gaseous GaMe(OH2), name: aqua(methyl)gallium; B2GP-PLYP-D3(BJ)//ωB97X-D3(BJ) (remark: not checked against measurements; more diffuse functions might bind the anion more; the ion is at best metastable; a dipole-bound anion wouldn't show in this basis); adiabatic electron affinity (the anion is in loosely held pieces) 0.01 eV